- wurtzite GaN [P63mc], F on N's site next to a vacancy of Ga, charge 0, spin 1/2, about C1 symmetry, nucleus: Ga with 4 N at 1.93 to 1.95 Å, 1.93 Å from the atom with the most spin: r2SCAN on HSE06 geometries quadrupole coupling eQVzz/h of ⁶⁹Ga 7.57 MHz, net spin on the atom (in its Voronoi cell) -0.003 electrons